Simulation summary

- CeNiGa [P-62m, no. 189]: r2SCAN occupation n_4s per Ga atom 1.1, mean energy of the filled gallium 4s states measured from the Fermi level -6.47 eV, occupation n_4p per Ga atom 2.1, mean energy of the filled gallium 4p states measured from the Fermi level -2.49 eV